When a Hg-on-Al substitution (Hg_Al) in cubic Ir₇Al (Fm-3m, no. 225) (substituted fraction x = 1/4) is calculated with mBEEF (remark: doubtful: it includes the strain energy of another functional's geometry), the substitution energy is 4.5 eV. When an In-on-Bi substitution (In_Bi) in trigonal NiBiTe (P3m1, no. 156) (substituted fraction x = 1/9) is calculated with r²SCAN+SOC (remark: doubtful: it includes the strain energy of another functional's geometry), the substitution energy is 0.1 eV. We ran optB88-vdW on a Se-on-Cl substitution (Se_Cl) in monoclinic NaO₂Cl (C2/c, no. 15) (substituted fraction x = 1/6) (remark: doubtful: it includes the strain energy of another functional's geometry) and found that its substitution energy is -1.0 eV. We ran PET-MAD-S 1.6 (machine-learned potential) on an Y-on-Zr substitution (Y_Zr) (site 2 of 3) in trigonal ordered Zr₀.₇₅Ti₀.₂₅Sb₀.₅As₀.₅ (P3m1, no. 156) (substituted fraction x = 1/12) and found that its substitution energy is -0.7 eV. When a Sb-on-Sn substitution (Sb_Sn) (site 4 of 4) in hexagonal Au₂InSn₃ (P-6m2, no. 187) (substituted fraction x = 1/18) is calculated with HSE06 hybrid DFT (remark: doubtful: it includes the strain energy of another functional's geometry), the substitution energy is 0.2 eV. We ran r²SCAN+D4 on a Bi-on-Sb substitution (Bi_Sb) in monoclinic ordered In₀.₇₅Al₀.₂₅P₀.₇₅Sb₀.₂₅ (Pm, no. 6) (substituted fraction x = 1/4) and found that its substitution energy is 0.6 eV. We ran DFT (PBEsol) on a Na-on-Y substitution (Na_Y) in hexagonal yttria (P-3m1, no. 164) (substituted fraction x = 1/18) and found that its substitution energy is 8.7 eV. We ran vdW-DF2 on a Sr-on-Ba substitution (Sr_Ba) in tetragonal BaMgLaRuO₆ (I-4, no. 82) (substituted fraction x = 1/4) (remark: not the ground state; doubtful: it includes the strain energy of another functional's geometry) and found that its substitution energy is -0.3 eV. When Mo substituting for Zn in ZnTa2O6 (P42/mnm) (1 in 4) is calculated with DFT (PBEsol), the substitution energy is 1.4 eV. When Au substituting for Cu in CuSiO3 (Pmma) (1 in 6) is calculated with rVV10 (remark: not the ground state), the substitution energy is 2.3 eV. When an Ag-on-Ni substitution (Ag_Ni) in rhombohedral Ir₄Ni (R-3m, no. 166) (substituted fraction x = 1/7) is calculated with HSE06 hybrid DFT, the substitution energy is 1.1 eV. When a Pd-on-Rh substitution (Pd_Rh) in trigonal RuRhCo (P3m1, no. 156) (substituted fraction x = 1/9) is calculated with PET-OMat-S (machine-learned potential), the substitution energy is 0.2 eV. We ran TM on a Pd-on-Si substitution (Pd_Si) (site 1 of 2) in monoclinic silica (C2/m, no. 12) (substituted fraction x = 1/12) (remark: doubtful: it includes the strain energy of another functional's geometry) and found that its substitution energy is 11.3 eV. When an As-on-Se substitution (As_Se) (site 4 of 4) in 4H-niobium diselenide (P-6m2, no. 187) (substituted fraction x = 1/24) is calculated with BEEF-vdW, the substitution energy is 1.6 eV. When a Bi-on-Te substitution (Bi_Te) (site 1 of 2) in monoclinic Cd₇S₂Se₃Te₂ (Cm, no. 8) (substituted fraction x = 1/6) is calculated with HSE06 hybrid DFT (remark: doubtful: it includes the strain energy of another functional's geometry), the substitution energy is 2.1 eV. When a C-on-N substitution (C_N) in cubic Ti₃Ga₂N (P4₁32, no. 213) (substituted fraction x = 1/4) is calculated with r²SCAN+SOC, the substitution energy is 2.1 eV. When a Sc-on-Zr substitution (Sc_Zr) in cubic ZrCuGa (F-43m, no. 216) (substituted fraction x = 1/8) is calculated with r²SCAN+SOC (remark: doubtful: it includes the strain energy of another functional's geometry), the substitution energy is 0.3 eV. When W substituting for Mn in TiVCrMn (P4mm) (1 in 8) is calculated with PET-OMat-S (machine-learned potential), the substitution energy is 1.0 eV. When Cu substituting for Mn in MnAu4Al2 (I4/mmm) (1 in 4) is calculated with HSE06 hybrid DFT (remark: doubtful: it includes the strain energy of another functional's geometry), the substitution energy is 0.4 eV. We ran r2SCAN meta-GGA on Fe substituting for Al (next to 2 As and 2 P) in In6Al2P5As3 (P1) (1 in 4) and found that its substitution energy is 1.9 eV. When an Ag-on-In substitution (Ag_In) in tetragonal Zr₃ZnIn₂ (P4/mmm, no. 123) (substituted fraction x = 1/18) is calculated with r²SCAN+rVV10, the substitution energy is 0.8 eV. When Ca substituting for Sc in delafossite ScCuO2 (R-3m) (1 in 7) is calculated with r2SCAN meta-GGA, the substitution energy is 2.7 eV. We ran DFT (PBEsol) on a Pd-on-Co substitution (Pd_Co) in a sheet of cobalt dioxide (substituted fraction x = 1/12) and found that its substitution energy is 1.8 eV. When As substituting for S in Zn4S2SeTe (P-4m2) (1 in 8) is calculated with r²SCAN+D4, the substitution energy is 2.3 eV.